| formula | symmetry | method | energy of formation [eV/atom] |
|---|---|---|---|
| MgZr3C | Pm-3m | MS-PBEl | -0.38 |
| Zr2MnPt9 | P4/mmm | BEEF-vdW | -0.81 |
| LiVSe2 | R3m | LDA | -1.00 |
| Ba2AlGeP | P21/m | LDA | -0.79 |